Calculated properties

Crystal  System  Method  Remark  Result
hydroxylated (101) face of α-cristobalite (SiO2) bearing 4.9 Q³ silanols per nm²  etch step (*O)2HfF2 + H2O(g) → (*O)HfF2(OH) + *OH (H2O breaking the Hf-O back bond; once the site has reacted with 1 HF; Hf in place of the reacting Si atom; the site also has a dative bond to *OH), 1.63 nm² cell  HSE06-D3(BJ)//r2SCAN+rVV10  -  calculated E_g of the thin slab before reaction, surface states included 7.62 eV; HOMO level of the slab before the etch step (E_vac = 0) -9.23 eV; energy of the lowest unoccupied state of the initial slab, referenced to vacuum -1.62 eV; calculated band gap of the thin slab with adsorbed products, including surface states 7.52 eV
Si (001) 2x1 (clean surface)  reaction NH3(g) → NH2* + H* (dissociative adsorption) at facing atoms of two dimer rows (bare Si and bare Si), 2.36 nm² cell  HSE06-D3(BJ)//r2SCAN+rVV10  its electronic state is in doubt; its k-points omit Γ, so the gap may be too wide  calculated E_LUMO − E_HOMO of the thin slab in the TS configuration (surface states counted) 0.58 eV